- ordered Cd0.2Hg0.4Zn0.4Se (R3m), +3.6% equibiaxial strain in (0001): Stillinger-Weber (force field) lowest zone-center optical phonon frequency (negative if imaginary) 28.67 cm-1
- Cd4STe3 (R3m): PET-OMAD-S (machine-learned potential) lowest zone-center optical phonon frequency (negative if imaginary) 23.83 cm-1
- Ru2Al3 (I4/mmm), -1% strain applied along the [100] axis: HSE06 lowest zone-center optical phonon frequency (negative if imaginary) 150.0 cm-1
- ZrSn2S4Se2 (P3m1), at a pressure of 2 GPa: rVV10 lowest zone-center optical phonon frequency (negative if imaginary) 27.78 cm-1
- LiAgSO4 (I-4): HSE06 lowest zone-center optical phonon frequency (negative if imaginary) 85.92 cm-1
- Al3NP2 (P3m1): r2SCAN lowest zone-center optical phonon frequency (negative if imaginary) 99.87 cm-1
- Co3Al (Fm-3m): optPBE-vdW lowest zone-center optical phonon frequency (negative if imaginary) 226.3 cm-1
- TiIr5P (P4/mmm): PBEsol lowest zone-center optical phonon frequency (negative if imaginary) 106.2 cm-1